Calculated properties

Formula & Symmetry & System & Theory & Computed smallest direct gap [eV] \\
\hline
ordered Cs₀.₅Li₀.₅I & Immm & - & hybrid DFT (HSE06) & 4.868 \\
LuNbO4 & C2/m & (110) surface, 11.3 Å film & HSE12 & 5.962 \\
InAl4As2Sb3 & Cm & - & r2SCAN+SOC & 1.222 \\
β-BaZrF₆ & - & (110) surface, d_slab = 6.3 Å & HSE03 & 8.226 \\
orthorhombic LaYO₃ & - & (001) surface, d_slab = 5.8 Å & hybrid DFT (HSE06) & 4.436 \\
Rb₄Au₂O & C2/m & - & hybrid DFT (HSE06) & 1.691 \\
CaTl₂Br₄ & C2/m & (100) surface, d_slab = 18.3 Å & HISS & 4.716 \\
Sn₂GeSiO₈ & Imm2 & - & MS-PBEl & 2.364 \\